Calculated properties

At the PBEsol, harmonic level, SiP2O7 (P63/m) shows a lowest non-acoustic phonon frequency at Γ using the PBEsol functional (negative values denote imaginary modes) of 93 1/cm, a highest zone-centre vibrational frequency in PBEsol neglecting LO–TO splitting of 1259 1/cm, a lowest cell-doubling zone-boundary phonon frequency from PBEsol (imaginary frequencies given as negative) of 42 1/cm, a PBEsol minimum phonon frequency ω$_{min}$ (negative if imaginary, otherwise set to 0) of -37 1/cm and an upper edge of the PBEsol phonon spectrum of 1263 1/cm. Experiment gives SiP2O7 (cubic, Pa-3) a highest zone-centre phonon of 1234 cm⁻¹ (polycrystal, Ag mode, Raman spectroscopy).